Calculations on adsorbed WF₆ on an unsupported MoS₂ monolayer (coverage 0.72 per nm², intact) with r2SCAN+rVV10 yield a minimum non-bonding separation of adsorbate W from surface S of 4.30 angstrom and a largest Δr(W–F) upon adsorption of 0.003 angstrom.